Simulation summary

amorphous InGaZnO₄ with 6.9 OH groups/nm², Cl atom (in Cl3HOTa; bonded to Ta) of the adsorbed product of the step O-TaCl4* + H2O → O-TaCl3(OH)* + HCl (earlier: TaCl5 binds at O-H and loses Cl as HCl), at a coverage of 0.86/nm² | PBEsol ΔSCF on r²SCAN+rVV10 geometries (remark: not checked against measurements; one small patch, and a learned potential made the glass; the surface is metastable, as it has a lower form; the product may have lower forms) | core-level Cl 2p3/2 binding-energy shift (relative to Cl bonded to Ta in gaseous TaCl5, a mean over 5 such atoms): -2.00 eV
ZnTe, Sb substituting for Zn (Sb_Zn), total spin moment of 1 μB in the +2 charge state and 0 μB in the +1 charge state | HISS (remark: such values missed their lab check) | vertical emission energy if radiative (electron capture at charge +2): 2.13 eV | vertical photoionization energy (electron release from charge +1): 2.55 eV | vertical emission energy if radiative (hole capture at charge +1): 0.09 eV | vertical photoionization energy (hole release from charge +2): 0.50 eV
amorphous In-Ga-O with In:Ga = 2:1, O atom (bonded to 2 In and 2 Ga; 2.84 Å from the defect) at an O vacancy holding two H (charge 0; as two H on metals; the missing O was bonded to 2 In and 2 Ga; nearest metals In at 1.9 Å, Ga at 2.1 Å, In at 2.1 Å, Ga at 2.9 Å and Ga at 3.4 Å) | LAK on r²SCAN geometries (remark: such values missed their lab check; a learned potential made the glass; includes a lasting rearrangement of the glass) | quadrupole coupling C_Q of ¹⁷O: 1.78 MHz
amorphous TiN with one added Sb atom, geometry-optimized from the largest cavities, site average | PBEsol on r²SCAN geometries (remark: the same calculation in r2SCAN missed its lab check; a learned potential made the glass; other atoms move most in some hops; some hops don't start from their lowest state; the glass settled further at some sites; an estimate, as the glass settled further at some sites; single hops understate the barrier to diffusion) | solution energy at the easiest hop's saddle (against bulk Sb): 3.99 eV